Computed values

melt-quenched amorphous InGaZnO4 (quench rate 270 K/ps), In atom (bonded to 5 O at 2.07 to 2.21 Å), sample 7, generated by quenching, no defect introduced by LAK on r2SCAN geometries (remark: such values missed their lab check, which had only other elements; a learned potential made the glass) => indium-115 quadrupolar coupling C_Q 129 MHz